Au-Ag-Sn compound AuAg4Sn (C2/m) / PET-OMat-S (machine-learned potential) / formation energy: -0.05 eV/atom
KAuGe2 (potassium gold germanide) (P4/mmm) / r²SCAN / formation energy: 0.31 eV/atom
CsRb3AuI2Cl (Pm) / PBEsol / formation energy: -1.33 eV/atom
Mg4RhCu (I422) / LDA (remark: doubtful: it includes the strain energy of another functional's geometry) / formation energy: -0.28 eV/atom
Ti3Mo3C4N2 (P4mm) / PBEsol / formation energy: -0.71 eV/atom
Ir2ZnGe (iridium zinc germanide) (P4/mmm) / HSE06 / formation energy: -0.30 eV/atom
V-Pd compound VPd (P4/nmm) / MS-PBEl / formation energy: -0.25 eV/atom
Mn-Fe-Al-Sn compound Mn2Fe4Al5Sn (Imm2) / MACE-MPA-0 (machine-learned potential) / formation energy: -0.09 eV/atom
Ti-Cr-Ru-Ir compound TiCrRu5Ir (Amm2) / PBEsol / formation energy: -0.13 eV/atom
B3PAsSb (Cm) / LDA (remark: doubtful: it includes the strain energy of another functional's geometry) / formation energy: 0.03 eV/atom
ZrTa2Ti3 (P4/mmm) / optB86b-vdW / formation energy: 0.08 eV/atom
SrSnSSe (P4/mmm) / MS2 / formation energy: -1.29 eV/atom
Rb5NaH6 (rubidium sodium hydride) (P-62m) / optB88-vdW / formation energy: -0.11 eV/atom
ordered AuGaSe0.5S1.5 (Cm) / PBEsol / formation energy: -0.36 eV/atom
Sr3MoO6 (strontium molybdenum oxide) (C2/m) / HSE06 / formation energy: -2.67 eV/atom
NaFeI4 (I-4) / PET-OMat-S (machine-learned potential) / formation energy: -0.67 eV/atom